Crystal & Symmetry & Functional & Nearest neighbours (Yb–H) [Å] & Nearest neighbours (Yb–Cl) [Å] \\
\hline
YbHCl & P4/nmm, no. 129 & r2SCAN & 2.29 & 2.87 \\